DFT results

Crystal; Method; Remark; Barrier to interstitial diffusion of N along [0001] [eV]; Barrier to interstitial diffusion of N along [57̄20] [eV]
N diffusion along the Σ13 (31-40)[0001] symmetric tilt grain boundary in hcp Ru; RPBE; the same calculation in r2SCAN missed its lab check; 0.51; 1.57